Compound, Symmetry, System, Theory, Computed E_g [eV], experiment
Ge2O6Sn3Zn, #99, at 2 GPa, DD-PBE0, 1.1, -
C16H24Cl2N2O4, #2, -2% biaxial strain in the (001) plane, HISS, 3.0, -
Li2NiO2, #164, spins up-up-down, DFT (r2SCAN), 2.5, -
Bi2Hf2NiRu, #122, -, mBJ, 0.4, -
La2Sn2O7, Fd-3m, +3% uniaxial strain along [110], HSEsol, 4.2, "unstrained La2Sn2O7 (pyrochlore, Fd-3m): band gap 4.3 eV"
MnSe3Ta, #11, -, HSEsol, 0.0, -
AgCdMgSc3, #139, +1% biaxial strain in the (110) plane, hybrid DFT (HSE06), 0.0, -
Cu3Se2Tl, #12, "+3% biaxial strain in the (001) plane, other dimensions held", r²SCAN50, 3.4, -
F6GeK2Mn, #148, "+2% biaxial strain in the (0001) plane, other dimensions held", GW (G0W0@HSE06), 5.8, -
Au4Ga3Sb, #139, on the lattice of Au4Sn3Sb, DFT-PBEsol, 0.0, -
Ag4CoCu3, #156, -, DFT-PBEsol, 0.0, -
AsBrTe, #12, -, HSE06+D3, 0.8, -
AsB4P3, #160, -, GW (G0W0@r²SCAN), 1.7, -
vanadium(IV) oxide, #225, -, vdW-DF2, 0.0, "VO2 (phase not stated): band gap 0.67 eV (semiconducting state, below transition)"
La2Nb2O9Sr, #139, -, hybrid DFT (HSE06), 3.0, -
ordered K1.75Na0.25O, #44, -, vdW-DF3-opt2, 0.6, -